Simulation summary

Task: estimate the MACE-MPA-0 (machine-learned potential) result for Nb2WMo3S6Se6 in #189 (remark: doubtful: it includes the strain energy of another functional's geometry).
Answer: energy of mixing from WMoS2Se2 and NbMoS2Se2 in the P-6m2 structure -6.113 meV/atom